Computed values

When FePd₂Te₂ [Ibam] is calculated with r2SCAN meta-GGA, the computed band gap with spin-orbit coupling is 0.00 eV.
We ran r2SCAN meta-GGA on Ba₂CuTeO₆ [P1̄] and found that its elastic constant (C44) is 35.2 GPa, its elastic constant (C55) is 34.0 GPa, its elastic constant (C66) is 47.2 GPa, its elastic constant (C14) is 6.4 GPa, its elastic constant (C15) is -2.4 GPa and its elastic constant (C16) is -0.6 GPa.
When Ti₃CO₂ [Fddd] is calculated with r2SCAN meta-GGA, the elastic constant (C44) is 125 GPa, the elastic constant (C55) is 150 GPa and the elastic constant (C66) is 121 GPa.
When Mg₃₀NiTiO₃₂ [P4/mmm] is calculated with HSE06 hybrid DFT, the computed band gap is 2.21 eV.
When BaPdGaAl [R3m] is calculated with r2SCAN meta-GGA, the site moments (Ba) is 0.12 μB, the site moments (Pd) is 0.06 μB, the site moments (Ga) is 0.03 μB and the site moments (Al) is 0.05 μB.
We ran r2SCAN meta-GGA on ZnGa₃Al₂ [P1̄] and found that its formation energy is 0.11 eV/atom.
When Cs₃SrNp₂O₉ [P3m1] is calculated with r2SCAN+U, the electrons per atom (filled shells, Cs 5p) is 5.9, the band centre from the valence band top (filled shells, Cs 5p) is -6.25 eV, the electrons per atom (filled shells, Np 6d) is 1.7, the band centre from the valence band top (filled shells, Np 6d) is -2.92 eV, the electrons per atom (filled shells, Np 5f) is 3.5 and the band centre from the valence band top (filled shells, Np 5f) is -1.61 eV.
We ran r2SCAN meta-GGA on LaRu₂IrB₂ [Cmmm] and found that its elastic constant (C11) is 414 GPa, its elastic constant (C12) is 153 GPa, its elastic constant (C13) is 139 GPa, its elastic constant (C22) is 419 GPa, its elastic constant (C23) is 139 GPa and its elastic constant (C33) is 395 GPa.
When Ba₃MgU₂O₉ [P3̄m1] is calculated with r2SCAN+U, the magnetic moment is 0.00 μB/atom.
We ran HSE06 hybrid DFT on K2LiLaBr6 [P21/c] and found that its computed band gap is 5.66 eV.
We ran HSE06 hybrid DFT on Na2Si3O7 [C2/c] and found that its computed band gap is 6.82 eV.
We ran r2SCAN meta-GGA on Hf4AuZnN2 [P-6m2] and found that its interband ε2 (3 eV) is 12 and its interband ε2 (5 eV) is 5.1.
We ran r2SCAN meta-GGA on SmCr₄Al₈ [I4/mmm] and found that its bulk modulus is 97 GPa.
We ran r2SCAN meta-GGA on Ba2PdCuAl6 [R-3m] and found that its formation energy is -0.38 eV/atom.
When CsRb₂GaO₃ [C2/m] is calculated with r2SCAN shifted to the HSE06 gap, the refractive index at long wavelengths is 1.73, the electronic permittivity is 3.00, the refractive index at 589 nm is 1.76, the birefringence at long wavelengths is 0.031, the birefringence at 589 nm is 0.034 and the Abbe number is 33.
We ran HSE06 hybrid DFT on AgCd2AlO4 [I-42m] and found that its computed least direct gap is 1.78 eV and its computed band gap with spin-orbit coupling is 1.33 eV.